Calculated properties

Crystal & Symmetry & Theory & Remark & Net magnetic moment [μB/atom] \\
\hline
purple plague (AuAl2) & Fm-3m & LDA & - & 0.0 \\
ThTcSi & No. 129 & PBEsol & - & 0.0 \\
HoMo6Se8 & No. 148 & r2SCAN+rVV10 & 4f moments left out & 0.0 \\
AgBiP2Se6 & R3 & HSE06 & - & 0.0 \\
Sc2(HPO3)3 & No. 176 & r²SCAN & - & 0.0 \\
MgPtTe & No. 216 & r²SCAN & - & 0.0 \\
Hg6CdSb & No. 139 & r²SCAN & - & 0.0 \\
Hf6AlPb2 & No. 189 & r2SCAN+rVV10 & - & 0.0 \\
SrRhAs & P213 & r2SCAN+rVV10 & - & 0.0 \\
AgGaSeS & No. 24 & HSE06 & - & 0.0 \\
Cs2Sn2O3 & R-3m & LDA & - & 0.0 \\
Lu4Pt3Si & No. 31 & r²SCAN & - & 0.0 \\
Na4LiAuBi2 & No. 187 & r²SCAN & - & 0.0 \\
NaVO3 & No. 6 & r²SCAN & - & 0.0 \\
La3GeN & Pnma & r²SCAN & - & 0.3 \\
Zr8Ti2Sb7 & No. 149 & r²SCAN & - & 0.0 \\
RbZnAs & No. 187 & r²SCAN & - & 0.0 \\
ThPCl & No. 129 & r2SCAN+rVV10 & - & 0.0 \\
TlMgSiTe3 & P-31m & r2SCAN+rVV10 & - & 0.0 \\
RaPt2P & No. 129 & r2SCAN+rVV10 & - & 0.0 \\
RbTaOCl4 & No. 75 & r2SCANh & - & 0.0 \\
InGeS3 & No. 148 & r2SCAN+rVV10 & - & 0.0 \\
AcSeBr & No. 14 & r²SCAN & - & 0.0 \\
YNi4P2 & No. 136 & r²SCAN & - & 0.0 \\